Computed values

- AlCoRhNi (Pmmm): AM05+SOC (remark: doubtful: it includes the strain energy of another functional's geometry) E_mix (ref. AlCo2Ni and AlRh2Ni, both P4/mmm) 43.60 meV atom⁻¹